DFT results

At the HSE06 ΔSCF on r²SCAN geometries level, an In atom (neighbours O at 2.10, 2.17, 2.20 and 2.23 Å; H at 1.75 Å; nearest metal In at 3.02 Å; 1.75 Å from the defect) at an O vacancy holding one H (charge -1; as H on metal; the missing O was bonded to 4 In; nearest metals In at 1.9 Å, In at 2.0 Å, In at 2.3 Å, In at 2.9 Å and Zn at 3.7 Å) in amorphous indium zinc oxide with an atomic In:Zn ratio of 5:1 (remark: not checked against measurements; a learned potential made the glass; it may ionize in a larger cell; metals trap two of the electrons, and in HSE06 such forms are almost never as stable as charge +1; without the cell's charged background, about 0.2 eV higher per unit of positive charge) shows an In 3d BE shift vs. mean In BE of the defect-free film of -0.40 eV.
At the HSE06 ΔSCF on r²SCAN geometries level, an In atom (with a share of the trapped electrons; neighbours O at 2.09, 2.12 and 2.16 Å; nearest metal Zn at 3.31 Å; 3.99 Å from the defect) at interstitial H (charge -1; as a hydroxyl; nearest metals Zn at 2.1 Å, Zn at 2.4 Å, In at 2.7 Å, In at 2.8 Å and In at 2.9 Å) in amorphous indium zinc oxide with an atomic In:Zn ratio of 2:1 (remark: not checked against measurements; a learned potential made the glass; it may ionize in a larger cell; metals trap two of the electrons, and in HSE06 such forms are almost never as stable as charge +1; without the cell's charged background, about 0.2 eV higher per unit of positive charge) shows an In 3d BE shift vs. mean In BE of the defect-free film of -1.25 eV.